{"compound": "amorphous Al2O3 on bixbyite In2O3(001)", "system": "mean line of the regular In atoms inside the bixbyite In2O3 in a stack", "method": "r²SCAN ΔSCF on HSE06 geometries", "remark": "one small model of the interface", "difference of the In 3d binding energy from that of gaseous InCl3 (the solid's counted from the valence band maximum of bixbyite In2O3, and the gas's from the vacuum level) [eV]": -11.04}
{"compound": "Ca-doped layered hexagonal ZnO (4.17% of cation sites, layers held flat)", "system": "stress-free, Zn46Ca2O48 SQS supercell, one configuration", "method": "r2SCAN", "remark": "not checked against measurements", "a [Å]": 3.439, "unit-cell dimension along the c axis [Å]": 4.485}